First-principles data

At the r2SCAN level, the point defect Li_Ni in Cu3Au-type PtNi3 (1 out of 24) shows a unit-cell parameter a of 3.623 angstrom, a mean dopant–neighbour distance over the 12 closest atoms of 2.574 angstrom and a change in cell volume per atom of 0.032 %.

At the EAM (force field) level, NiCuAl2 [#225] shows a C11 of 57.94 GPa, a C12 of 66.11 GPa and a C44 of 55.95 GPa.

According to HSE06+D3, a sheet of Hf3TiSe8 [#10] (2L) has a computed bandgap of 0.80 eV.

According to SevenNet-0 (machine-learned potential), ScAl3Ge2Se2 [I4/mmm] has an atomic volume of 19.7 A^3/atom.

At the r2SCAN level, the (11-20) facet of Ti4SiC2S [#187] (slab thickness = 7.7 Å) shows a computed bandgap of 0.00 eV.

According to PET-OMat-S+D3(BJ) (machine-learned potential), the point defect Vac_S (q = 0) (site 4 of 7) in Cd5Zn2S7 [#8] (28-atom cell, μi = μi(pure element)) has a defect formation enthalpy ΔHf of 2.60 eV.

At the HSE06 level, the point defect Mn_Mg in Ca3Mg2Ag [#123] (1 out of 8) shows a ΔE_sub of 0.59 eV.

According to PBEsol+U, TiMnO4 [#13] (remark: not the ground state) has a maximum local spin moment of 2.996 μB.

According to vdW-DF2, K2S2O5 [P21/m] (remark: doubtful: it includes the strain energy of another functional's geometry) has a formation energy per atom of -1.69 eV per atom. When it is measured, the formation enthalpy is -362.6 kcal/mol, or -1.747 eV/atom (298 K).

According to HISS+SOC, the (010) facet of Hg3S2Se [#36] (slab thickness = 7.3 Å) has an ionization energy of 6.33 eV.

At the PBEsol level, a neutral Ag vacancy (site 3 of 3) in Ag5Cu4 [P-3m1] (36-atom cell, Cu-rich) shows a defect formation enthalpy ΔHf of 1.02 eV.

According to PBEsol, the (010) facet of Li3NbO4 [#31] (slab thickness = 11.2 Å) has an E_vac − E_CBM of 1.24 eV.

At the rMS-RPBEl level, the point defect Ga_Al in PdNi4AlP [#123] (1 out of 4) shows a mean density of states in a window of roughly ±0.4 eV centred on EF of 0.293 states/eV per atom.

According to r2SCAN, the point defect S_O (site 4 of 4) in MgTi2O4 [#160] (1 out of 16) has a unit-cell parameter a of 5.979 angstrom, a cell length c of 15.18 angstrom, a mean dopant–neighbour distance over the 4 closest atoms of 2.320 angstrom and a change in cell volume per atom of 3.465 %.

At the PBEsol level, the (110) surface of FePt5 [P4/mmm] (3.9 Å film) shows an electron work function of 5.61 eV.

According to r2SCAN, the point defect As_Si (site 2 of 2) in Pd2Si [#157] (1 out of 9) has a mean density of states in a window of roughly ±0.4 eV centred on EF of 0.192 states/eV per atom.

At the r2SCAN level, Tl2TeCl4IBr [#79] shows an atomic volume of 32.3 A^3/atom.

At the PBEsol level, the (110) surface of Ru2Rh2NiAl5 [P4mm] (6.3 Å film) shows a surface energy per unit area of 2.30 J m⁻².

At the r2SCAN level, Ga4Al3P7 [#146] shows a unit-cell parameter a of 10.22 angstrom and a cell length c of 9.463 angstrom.

According to r2SCAN, Au substituting for Zn in Ca2Mg3Zn [R-3m] (1 in 4) has a unit-cell parameter a of 6.045 angstrom, a cell length c of 14.60 angstrom, a mean dopant–neighbour distance over the 6 closest atoms of 2.950 angstrom and a change in cell volume per atom of -0.843 %.

At the optB88-vdW level, the (001) facet of Pt2Pd8Sn [#12] (slab thickness = 17.8 Å) shows a mean density of states in a window of roughly ±0.2 eV centred on EF of 1.357 states/eV per atom.

According to SevenNet-0 (machine-learned potential), the point defect Bi_S (4-fold site) in Fe2AgS3 [#64] (1 out of 12) (remark: doubtful: it relaxed to a cell whose proportions differ from the given one's by over 8%) has a ΔE_sub of 1.32 eV.

According to r2SCAN, the point defect B_Ge in clinoenstatite-type MgGeO3 (1 out of 8) has a net spin magnetization integrated over the cell of 1 μB and a maximum local spin moment of 0.622 μB.

According to LDA, the point defect Vac_O (q = 0) in a sheet of ScOBr (24-atom cell, μi = μi(pure element)) (remark: doubtful: it includes the strain energy of another functional's geometry) has a defect formation enthalpy ΔHf of 7.08 eV.